We ran r²SCAN+rVV10 on CuInHfTe3 (P21/m) and found that its magnitude of CQ(In) is 71.8 MHz, its In NQR frequency ν_NQR (highest line) is 12.0 MHz, its Vzz at the Hf nucleus is -7.12 ×10²¹ V/m², its EFG asymmetry parameter η at the Hf site is 0.12, its magnitude of CQ(Hf) is 581 MHz and its Hf NQR frequency ν_NQR (highest line) is 124 MHz. We ran r²SCAN on ordered MgIn0.5Ga0.5 (P4/mmm) and found that its magnitude of CQ(In) is 91.2 MHz, its In NQR frequency ν_NQR (highest line) is 15.2 MHz, its Vzz at the Ga nucleus is -2.71 ×10²¹ V/m², its EFG asymmetry parameter η at the Ga site is 0.00, its magnitude of CQ(Ga) is 11.2 MHz and its Ga NQR frequency ν_NQR (highest line) is 5.61 MHz. When Ba3MgPtO6 (R-3c) is calculated with r²SCAN, the magnitude of CQ(Mg) is 6.24 MHz, the Mg NQR frequency ν_NQR (highest line) is 1.87 MHz, the Vzz at the O nucleus is 11.3 ×10²¹ V/m², the EFG asymmetry parameter η at the O site is 0.13, the magnitude of CQ(O) is 7.01 MHz and the O NQR frequency ν_NQR (highest line) is 2.09 MHz. We ran r²SCAN on CaLa2Cu2O7 (I4/mmm) and found that its magnitude of CQ(La) is 61.6 MHz, its La NQR frequency ν_NQR (highest line) is 13.2 MHz, its Vzz at the Cu nucleus is 2.33 ×10²¹ V/m², its EFG asymmetry parameter η at the Cu site is 0.02, its magnitude of CQ(Cu) is 12.4 MHz and its Cu NQR frequency ν_NQR (highest line) is 6.19 MHz. When Sr2Ru2Ge2C (C2/m) is calculated with r²SCAN, the magnitude of CQ(Ru) is 25.0 MHz, the Ru NQR frequency ν_NQR (highest line) is 6.75 MHz, the Vzz at the Ge nucleus is 9.49 ×10²¹ V/m², the EFG asymmetry parameter η at the Ge site is 0.66, the magnitude of CQ(Ge) is 45.0 MHz and the Ge NQR frequency ν_NQR (highest line) is 7.23 MHz. When Cr(SO4)2 (C2/m) is calculated with r²SCAN+U+rVV10, the magnitude of CQ(S) is 8.70 MHz and the S NQR frequency ν_NQR (highest line) is 4.35 MHz. We ran r²SCAN+rVV10 on Rb2Li2ThSe4 (C2/m) and found that its magnitude of CQ(Li) is 0.037 MHz, its Li NQR frequency ν_NQR (highest line) is 0.020 MHz, its Vzz at the Th nucleus is 14.8 ×10²¹ V/m², its EFG asymmetry parameter η at the Th site is 0.24, its magnitude of CQ(Th) is 1110 MHz and its Th NQR frequency ν_NQR (highest line) is 329 MHz. When Ba2Au2In (P4/mbm) is calculated with r²SCAN, the magnitude of CQ(In) is 35.6 MHz and the In NQR frequency ν_NQR (highest line) is 5.93 MHz. When InPuVCl6 (P-31c) is calculated with r²SCAN+U, the magnitude of CQ(V) is 0.217 MHz, the V NQR frequency ν_NQR (highest line) is 0.044 MHz, the Vzz at the Cl nucleus is -5.91 ×10²¹ V/m², the EFG asymmetry parameter η at the Cl site is 0.47, the magnitude of CQ(Cl) is 11.7 MHz and the Cl NQR frequency ν_NQR (highest line) is 6.04 MHz. We ran r²SCAN on BaPdPtSn2 (I-4m2) and found that its magnitude of CQ(Pd) is 41.1 MHz, its Pd NQR frequency ν_NQR (highest line) is 12.3 MHz, its Vzz at the Sn nucleus is 11.7 ×10²¹ V/m² and its EFG asymmetry parameter η at the Sn site is 0.26. We ran r²SCAN+rVV10 on K2InBiO (P21/m) and found that its magnitude of CQ(Bi) is 283 MHz, its Bi NQR frequency ν_NQR (highest line) is 47.2 MHz, its Vzz at the O nucleus is 7.18 ×10²¹ V/m², its EFG asymmetry parameter η at the O site is 0.06, its magnitude of CQ(O) is 4.45 MHz and its O NQR frequency ν_NQR (highest line) is 1.33 MHz. When MnPd6Al (P4/mmm) is calculated with r²SCAN, the magnitude of CQ(Al) is 0.900 MHz and the Al NQR frequency ν_NQR (highest line) is 0.270 MHz.